Simulation summary

cubic ThNiSn (F-43m) by strained cells' levels (r2SCAN, without spin-orbit coupling) → valence-band deformation potential 1.0 eV
orthorhombic Y₃ZrN₄ (Cmmm) by isotropic Eliashberg theory in r2SCAN → r2SCAN-based isotropic Migdal–Eliashberg critical temperature corrected for spin-orbit interaction where applicable 0.2 K
tetragonal MgZnSn₂As₄ (I-4) by r2SCAN+rVV10 → bulk modulus 60 GPa
triclinic BiTaO₄ by DD-r2SCANH with spin-orbit coupling → energy by which the lowest direct gap exceeds the band gap with the DD-r2SCANH functional 0.02 eV